interstitial O in amorphous InGaZnO4, mean over sites by DD-PBE0 (remark: a learned potential made the glass; not checked against measurements, and a related check on crystals missed) => transition level below conduction band (0/-2) 1.42 eV, transition level above valence band (0/-2) 2.02 eV